Simulation summary

- Si2Ti (space group Fddd, orthorhombic), off-center P on Ti's site, a < b < c: RPBE (remark: not checked against measurements) formation energy relative to that of P's most stable site (extreme Ti-rich limit, where a native defect costs no energy) 5.32 eV, formation energy relative to that of P's most stable site (extreme Si-rich limit, where a native defect costs no energy) 0.28 eV, formation energy relative to that of P's most stable site (chemical potentials midway between their two extremes) 2.80 eV